Relaxed structures from a DFT study of Na on Zn's site at the perfect basal screw dislocation in ZnO (P63mc)

They can include metastable forms and reference structures, such as a clean host or a free molecule. Learned potentials proposed many of the starting structures, and made any amorphous part.

The defect in the dipole's cell (NaO288Zn287, net moment 0.7 μB), relaxed in r2SCAN:
576
Lattice="16.8602 -15.5683 1.6174 16.7856 15.5684 -1.618 0 0 12.941" pbc="T T T"
O 23.562 7.495 -0.707
Zn 10.482 8.081 -0.649
O 12.348 7.468 -0.465
Zn 21.712 8.106 -0.481
O 21.71 10.087 -0.47
Zn 12.348 10.682 -0.48
O 21.714 4.89 -0.379
Zn 12.358 5.493 -0.392
O 17.961 7.487 -0.383
Zn 16.093 8.103 -0.378
O 16.093 10.078 -0.387
Zn 17.963 10.7 -0.381
O 16.104 4.885 -0.296
Zn 17.971 5.513 -0.289
O 17.956 12.676 -0.305
Zn 16.086 13.293 -0.3
O 12.337 2.274 -0.179
Zn 21.755 2.911 -0.187
O 17.958 2.294 -0.114
Zn 16.095 2.913 -0.116
O 16.146 -0.299 0.139
Zn 18.015 0.327 0.141
Zn 30.123 2.908 0.149
O 21.773 -0.302 0.213
Zn 12.385 0.312 0.197
O 26.493 2.207 0.238
O 3.932 2.281 0.205
O 18.009 -2.89 0.313
Zn 16.14 -2.272 0.301
Zn 23.626 0.392 0.333
O 12.394 -2.903 0.38
Zn 21.76 -2.267 0.415
O 10.541 -0.309 0.412
Zn 7.712 2.854 0.459
O 23.618 -2.89 0.63
Zn 10.532 -2.276 0.578
O 7.714 4.832 0.589
Zn 26.37 5.491 0.571
O 10.536 -5.489 0.661
Zn 23.621 -4.865 0.664
O 27.346 -5.51 0.949
Zn 24.517 8.046 0.935
Zn 6.797 -4.875 0.966
O 6.787 -2.888 1.007
Zn 27.344 -2.279 1.044
O 24.538 5.07 1.021
Zn 9.548 5.465 1.009
O 9.544 7.444 0.969
O 20.766 7.488 1.135
O 13.289 10.067 1.138
Zn 20.77 10.701 1.149
O 29.207 -2.915 1.232
Zn 4.926 -2.281 1.221
O 27.357 -0.329 1.228
O 13.301 4.873 1.225
Zn 20.783 5.508 1.238
O 15.156 7.479 1.239
Zn 13.287 8.093 1.153
Zn 18.903 8.105 1.236
O 18.9 10.083 1.236
Zn 15.154 10.695 1.232
Zn 6.781 0.341 1.289
O 9.486 2.238 1.256
O 18.908 4.894 1.328
Zn 15.165 5.504 1.321
O 15.148 12.669 1.316
Zn 18.897 13.296 1.314
O 4.936 -0.304 1.429
Zn 29.192 0.312 1.415
O 20.762 2.296 1.434
Zn 13.286 2.904 1.439
Na 24.603 2.866 1.362
O 32.955 -0.303 1.481
Zn 1.177 0.321 1.489
O 15.151 2.288 1.5
Zn 18.907 2.919 1.497
O 15.205 -13.283 1.728
Zn 18.935 -12.655 1.744
O 13.338 -0.306 1.818
O 18.958 -0.294 1.76
Zn 15.2 0.318 1.753
Zn 20.835 0.343 1.824
O 29.206 2.27 1.777
Zn 4.878 2.908 1.824
O 18.948 -10.682 1.911
Zn 15.209 -10.062 1.907
O 15.203 -2.895 1.92
Zn 18.952 -2.266 1.929
Zn 27.341 2.883 1.878
O 13.348 -10.691 1.99
Zn 20.814 -10.063 2
O 15.205 -8.087 1.992
Zn 18.945 -7.47 2.003
O 18.947 -5.496 2.003
Zn 15.205 -4.87 2.001
O 20.808 -2.916 2.02
Zn 13.332 -2.278 1.995
O 24.583 -0.259 2.025
Zn 9.55 0.322 2.019
O 20.813 -8.089 2.105
Zn 13.334 -7.47 2.074
O 13.341 -5.494 2.093
Zn 20.817 -4.887 2.089
O 6.708 2.243 2.051
O 9.608 -8.077 2.245
O 9.575 -2.901 2.198
Zn 24.557 -2.228 2.24
O 27.338 4.844 2.187
Zn 6.762 5.467 2.211
Zn 24.551 -7.49 2.301
O 24.554 -5.511 2.282
Zn 9.583 -4.886 2.281
O 7.734 -5.515 2.578
Zn 26.403 -4.872 2.566
Zn 7.744 -2.264 2.631
O 10.505 4.849 2.626
Zn 23.575 5.504 2.636
O 23.556 7.5 2.572
Zn 10.482 8.082 2.584
O 26.384 -2.899 2.658
O 3.978 -2.889 2.836
Zn 26.343 0.358 2.824
Zn 12.359 5.493 2.842
O 12.348 7.467 2.77
Zn 21.703 8.109 2.758
O 16.093 10.079 2.849
O 21.709 10.09 2.767
Zn 12.344 10.691 2.754
Zn 30.139 -2.279 2.852
O 7.793 -0.287 2.863
Zn 10.483 2.887 2.874
O 16.102 4.885 2.939
O 21.704 4.897 2.868
Zn 17.97 5.513 2.943
O 17.961 7.488 2.853
Zn 16.093 8.103 2.857
Zn 17.963 10.701 2.855
O 17.956 12.677 2.93
Zn 16.087 13.295 2.934
O 30.149 -0.311 3.031
O 2.122 -0.299 3.104
Zn 3.989 0.327 3.055
Zn 32.008 0.318 3.099
O 23.368 2.147 3.101
O 12.338 2.274 3.055
O 17.957 2.294 3.117
Zn 16.092 2.912 3.116
Zn 21.64 2.924 3.1
Zn 16.133 -12.658 3.35
O 17.998 -13.28 3.361
O 16.143 -0.299 3.373
Zn 12.386 0.312 3.432
Zn 18.013 0.326 3.373
O 3.933 2.28 3.439
Zn 30.117 2.914 3.397
O 16.144 -10.686 3.526
Zn 18.01 -10.062 3.529
O 18.01 -2.894 3.546
Zn 16.14 -2.272 3.536
O 21.703 -0.357 3.458
O 26.284 2.281 3.515
O 21.754 -10.687 3.617
Zn 12.397 -10.071 3.605
O 18.008 -8.088 3.622
Zn 16.14 -7.465 3.609
O 16.144 -5.49 3.62
Zn 18.012 -4.869 3.619
O 12.394 -2.904 3.615
Zn 21.734 -2.311 3.649
O 10.542 -0.309 3.646
Zn 23.554 0.303 3.65
O 12.397 -8.095 3.69
Zn 21.758 -7.477 3.722
O 21.758 -5.498 3.715
Zn 12.395 -4.879 3.708
Zn 7.714 2.855 3.694
Zn 10.533 -2.276 3.808
O 7.715 4.833 3.824
Zn 26.361 5.46 3.797
O 23.614 -8.121 3.921
Zn 10.527 -7.476 3.874
O 10.535 -5.495 3.906
Zn 23.62 -4.865 3.897
O 23.61 -2.887 3.863
O 27.346 -5.509 4.18
Zn 6.797 -4.878 4.191
O 6.788 -2.89 4.241
Zn 9.549 5.467 4.243
O 9.544 7.447 4.203
Zn 24.519 8.094 4.177
Zn 27.337 -2.253 4.272
O 24.53 4.846 4.264
O 27.34 -0.288 4.437
O 20.761 7.492 4.378
Zn 13.287 8.095 4.387
O 13.288 10.07 4.369
Zn 20.771 10.699 4.387
O 29.195 -2.903 4.466
Zn 4.928 -2.282 4.456
Zn 6.782 0.342 4.522
O 9.488 2.238 4.491
Zn 24.493 2.867 4.468
O 13.301 4.873 4.46
Zn 20.769 5.518 4.485
O 15.155 7.48 4.474
Zn 18.897 8.108 4.473
O 18.9 10.085 4.472
Zn 15.153 10.697 4.466
O 15.146 12.672 4.549
Zn 18.899 13.295 4.548
Zn 29.189 0.321 4.643
O 18.898 4.897 4.566
Zn 15.165 5.505 4.556
O 4.938 -0.305 4.664
O 32.956 -0.302 4.714
Zn 1.177 0.321 4.724
O 15.152 2.288 4.735
O 20.694 2.28 4.725
Zn 13.286 2.905 4.674
Zn 18.858 2.926 4.754
O 15.196 -13.282 4.969
Zn 18.936 -12.655 4.979
O 18.929 -0.306 5.004
Zn 15.2 0.318 4.989
O 29.15 2.283 5.003
O 18.948 -10.682 5.147
Zn 15.206 -10.061 5.142
O 13.337 -0.307 5.054
Zn 20.797 0.33 5.062
Zn 4.88 2.91 5.058
Zn 27.283 2.899 5.139
O 13.343 -10.688 5.227
Zn 20.814 -10.062 5.235
O 15.204 -8.087 5.228
Zn 18.945 -7.468 5.238
O 18.945 -5.493 5.24
Zn 15.204 -4.872 5.236
O 15.202 -2.896 5.154
Zn 13.331 -2.278 5.23
Zn 18.941 -2.275 5.168
O 20.812 -8.088 5.341
Zn 13.333 -7.472 5.307
O 13.34 -5.497 5.327
Zn 20.815 -4.886 5.335
O 20.802 -2.912 5.28
O 24.6 -0.301 5.287
Zn 9.551 0.322 5.253
O 6.709 2.244 5.285
O 9.576 -2.889 5.433
O 27.325 4.86 5.425
Zn 6.763 5.468 5.445
O 9.582 -8.12 5.484
Zn 24.551 -7.484 5.536
O 24.555 -5.504 5.518
Zn 9.588 -4.868 5.517
Zn 24.559 -2.265 5.485
O 7.737 -5.491 5.819
Zn 26.409 -4.872 5.8
O 23.573 7.46 5.791
Zn 10.482 8.083 5.82
O 26.398 -2.899 5.888
Zn 7.742 -2.26 5.864
O 10.505 4.849 5.861
Zn 23.583 5.477 5.88
O 12.348 7.469 6.004
Zn 21.719 8.099 5.992
O 21.716 10.08 6.002
Zn 12.347 10.689 5.989
O 3.979 -2.89 6.072
Zn 30.138 -2.274 6.084
O 7.793 -0.284 6.098
Zn 26.358 0.343 6.072
O 23.524 2.251 6.149
Zn 10.482 2.887 6.109
O 21.713 4.888 6.097
Zn 12.358 5.494 6.077
O 17.959 7.489 6.091
Zn 16.091 8.104 6.092
O 16.093 10.08 6.082
Zn 17.962 10.701 6.091
O 16.098 4.886 6.175
Zn 17.965 5.516 6.186
O 17.957 12.677 6.164
Zn 16.088 13.295 6.167
O 2.124 -0.3 6.337
O 30.146 -0.303 6.255
Zn 3.99 0.329 6.288
Zn 32.009 0.32 6.331
O 12.338 2.275 6.29
Zn 21.695 2.911 6.301
O 17.938 2.291 6.376
Zn 16.078 2.915 6.361
O 17.998 -13.28 6.596
Zn 16.135 -12.655 6.583
O 16.134 -0.302 6.613
Zn 18.001 0.325 6.62
Zn 30.103 2.914 6.613
O 21.75 -0.305 6.688
Zn 12.387 0.313 6.667
O 3.935 2.281 6.673
O 16.144 -10.683 6.759
Zn 12.391 -10.068 6.84
Zn 18.01 -10.059 6.764
Zn 16.14 -7.464 6.844
O 12.393 -2.906 6.85
O 18.004 -2.894 6.79
Zn 16.135 -2.274 6.773
O 26.314 2.262 6.787
O 21.755 -10.686 6.852
O 12.392 -8.093 6.923
O 18.008 -8.085 6.858
O 16.143 -5.489 6.856
Zn 12.393 -4.881 6.941
Zn 18.011 -4.868 6.857
Zn 21.75 -2.275 6.887
O 10.542 -0.305 6.882
Zn 23.594 0.357 6.86
Zn 7.713 2.856 6.929
Zn 21.758 -7.478 6.958
O 21.759 -5.5 6.954
Zn 10.534 -2.271 7.046
Zn 26.375 5.478 7.048
Zn 10.522 -7.483 7.099
O 10.532 -5.502 7.136
Zn 23.619 -4.867 7.138
O 23.61 -2.891 7.109
O 7.714 4.834 7.059
O 23.615 -8.12 7.154
O 27.348 -5.508 7.415
Zn 6.794 -4.86 7.432
O 9.545 7.445 7.438
Zn 24.518 8.089 7.406
O 6.786 -2.879 7.477
Zn 27.345 -2.263 7.51
O 24.546 4.858 7.501
Zn 9.549 5.466 7.478
O 20.769 7.487 7.608
Zn 13.286 8.094 7.622
O 13.29 10.068 7.604
Zn 20.774 10.697 7.62
O 29.204 -2.906 7.701
Zn 4.924 -2.276 7.693
O 27.355 -0.3 7.673
O 9.487 2.241 7.726
Zn 24.555 2.881 7.69
O 13.299 4.874 7.695
Zn 20.777 5.511 7.715
O 15.155 7.48 7.71
Zn 18.905 8.107 7.708
O 18.902 10.083 7.707
Zn 15.155 10.696 7.702
Zn 6.782 0.343 7.757
O 18.906 4.893 7.799
Zn 15.162 5.506 7.794
O 15.153 12.671 7.784
Zn 18.898 13.294 7.784
O 4.936 -0.301 7.9
O 32.959 -0.301 7.942
Zn 29.201 0.32 7.881
O 20.75 2.29 7.93
Zn 13.28 2.906 7.912
Zn 1.181 0.321 7.957
O 15.144 2.288 7.978
Zn 18.897 2.919 7.981
O 15.186 -13.279 8.195
Zn 18.939 -12.653 8.211
O 18.95 -0.297 8.237
Zn 15.195 0.318 8.229
O 29.173 2.282 8.237
O 13.334 -0.307 8.29
Zn 20.817 0.34 8.302
Zn 4.878 2.909 8.294
O 18.95 -10.681 8.38
Zn 15.203 -10.06 8.375
O 15.2 -2.895 8.393
Zn 18.947 -2.27 8.403
Zn 27.319 2.908 8.398
O 13.34 -10.687 8.457
Zn 20.816 -10.062 8.47
O 15.202 -8.085 8.462
Zn 13.332 -7.468 8.538
Zn 18.948 -7.463 8.474
O 18.951 -5.488 8.476
Zn 15.203 -4.87 8.472
O 20.812 -2.893 8.511
Zn 13.329 -2.279 8.465
O 24.607 -0.277 8.507
Zn 9.551 0.326 8.489
O 6.709 2.245 8.52
O 20.813 -8.089 8.576
O 13.339 -5.493 8.561
Zn 20.82 -4.869 8.569
O 9.585 -8.108 8.72
Zn 9.587 -4.871 8.749
O 9.575 -2.892 8.667
Zn 24.561 -2.243 8.72
O 27.337 4.869 8.666
Zn 6.763 5.467 8.681
Zn 24.552 -7.488 8.772
O 24.557 -5.509 8.754
O 7.734 -5.496 9.048
Zn 26.408 -4.872 9.035
O 23.574 7.463 9.018
O 26.396 -2.898 9.122
Zn 7.744 -2.255 9.101
O 10.505 4.85 9.097
Zn 23.588 5.48 9.118
Zn 10.482 8.08 9.055
O 12.348 7.468 9.24
Zn 21.719 8.097 9.228
O 21.716 10.079 9.235
Zn 12.35 10.685 9.224
O 3.979 -2.893 9.306
Zn 30.144 -2.277 9.32
O 7.793 -0.28 9.334
Zn 26.371 0.347 9.305
O 23.546 2.265 9.312
Zn 10.48 2.888 9.347
O 21.717 4.893 9.331
Zn 12.358 5.493 9.314
O 17.961 7.488 9.322
Zn 16.093 8.103 9.327
O 16.093 10.079 9.319
Zn 17.963 10.701 9.325
O 16.101 4.885 9.409
Zn 17.969 5.513 9.416
O 17.957 12.676 9.4
Zn 16.087 13.294 9.405
O 30.162 -0.307 9.487
Zn 3.987 0.331 9.525
O 12.336 2.276 9.529
Zn 21.718 2.917 9.537
O 2.122 -0.3 9.573
Zn 32.021 0.32 9.564
O 17.954 2.294 9.597
Zn 16.092 2.913 9.591
O 18.002 -13.28 9.826
Zn 16.139 -12.652 9.805
O 16.143 -0.299 9.847
Zn 30.14 2.924 9.835
O 21.771 -0.292 9.924
Zn 12.385 0.314 9.904
Zn 18.012 0.328 9.853
O 3.932 2.283 9.908
O 16.147 -10.681 9.989
Zn 18.013 -10.057 9.996
O 18.009 -2.89 10.024
Zn 16.139 -2.272 10.008
O 26.325 2.265 10.009
O 21.754 -10.686 10.087
Zn 12.402 -10.059 10.077
O 18.01 -8.083 10.091
Zn 16.142 -7.461 10.077
O 16.146 -5.487 10.089
Zn 18.014 -4.865 10.093
O 12.392 -2.904 10.086
Zn 21.759 -2.263 10.123
O 10.54 -0.305 10.117
Zn 23.615 0.382 10.099
O 12.395 -8.085 10.157
Zn 21.758 -7.475 10.193
O 21.76 -5.498 10.185
Zn 12.395 -4.878 10.177
Zn 7.712 2.855 10.165
Zn 10.527 -7.475 10.337
O 23.614 -2.891 10.338
Zn 10.533 -2.271 10.28
O 7.714 4.833 10.294
Zn 26.373 5.483 10.288
O 23.614 -8.121 10.39
O 10.533 -5.495 10.369
Zn 23.62 -4.866 10.37
O 27.349 -5.511 10.649
Zn 24.52 8.1 10.633
Zn 6.793 -4.859 10.665
O 6.786 -2.878 10.71
Zn 27.352 -2.269 10.743
O 24.547 4.854 10.728
Zn 9.548 5.467 10.715
O 9.545 7.446 10.674
O 20.764 7.488 10.84
O 13.29 10.065 10.841
O 29.211 -2.912 10.935
Zn 4.923 -2.276 10.926
O 27.383 -0.31 10.891
Zn 24.56 2.871 10.924
O 13.301 4.874 10.931
Zn 20.777 5.511 10.949
O 15.157 7.478 10.945
Zn 13.288 8.091 10.858
Zn 18.901 8.106 10.941
O 18.901 10.083 10.941
Zn 15.154 10.696 10.937
Zn 20.773 10.698 10.853
Zn 6.781 0.343 10.994
O 9.485 2.239 10.963
O 18.905 4.897 11.033
Zn 15.166 5.503 11.028
O 15.15 12.67 11.021
Zn 18.898 13.294 11.02
O 4.935 -0.301 11.135
Zn 29.219 0.326 11.11
O 20.748 2.297 11.146
Zn 13.286 2.905 11.147
O 32.956 -0.302 11.184
Zn 1.179 0.321 11.195
O 15.151 2.289 11.209
Zn 18.901 2.924 11.211
O 15.213 -13.28 11.424
Zn 18.934 -12.654 11.447
O 29.226 2.284 11.449
O 13.337 -0.306 11.525
O 18.961 -0.295 11.469
Zn 15.199 0.319 11.462
Zn 20.829 0.352 11.537
Zn 4.876 2.908 11.53
O 18.947 -10.682 11.614
Zn 15.217 -10.056 11.61
O 15.202 -2.894 11.627
Zn 18.953 -2.266 11.637
Zn 27.367 2.915 11.604
O 13.353 -10.678 11.688
Zn 20.814 -10.063 11.705
O 15.209 -8.082 11.696
Zn 18.947 -7.463 11.709
O 18.952 -5.488 11.711
Zn 15.207 -4.869 11.706
O 20.816 -2.895 11.74
Zn 13.331 -2.278 11.701
O 24.647 -0.303 11.716
Zn 9.549 0.322 11.725
O 20.812 -8.09 11.81
Zn 13.339 -7.465 11.773
O 13.342 -5.49 11.796
Zn 20.821 -4.869 11.801
O 6.707 2.245 11.756
O 9.575 -2.887 11.902
Zn 24.572 -2.255 11.95
O 27.35 4.884 11.894
Zn 6.762 5.465 11.916
O 9.586 -8.101 11.951
Zn 24.551 -7.488 12.007
O 24.557 -5.509 11.988
Zn 9.59 -4.866 11.984
O 7.737 -5.485 12.279
Zn 26.411 -4.88 12.27
Zn 7.742 -2.261 12.338
O 10.505 4.849 12.332
Zn 23.587 5.497 12.344
O 26.406 -2.908 12.356
O 23.516 2.194 12.447
O 3.978 -2.891 12.54
Zn 26.411 0.351 12.524
Zn 30.139 -2.278 12.558
O 7.791 -0.284 12.57
Zn 10.482 2.887 12.58
O 30.15 -0.309 12.733
O 2.121 -0.3 12.81
Zn 3.987 0.329 12.762
Zn 32.012 0.318 12.805
O 18.002 -13.281 13.065
Zn 16.137 -12.656 13.05
O 16.146 -10.684 13.229
Zn 18.012 -10.06 13.233
O 21.753 -10.687 13.323
Zn 12.413 -10.058 13.311
O 18.009 -8.086 13.326
Zn 16.141 -7.462 13.316
O 16.145 -5.487 13.326
Zn 18.014 -4.864 13.327
O 12.404 -8.083 13.39
Zn 21.759 -7.48 13.426
O 21.763 -5.503 13.416
Zn 12.398 -4.878 13.413
O 23.614 -8.124 13.625
Zn 10.534 -7.471 13.568
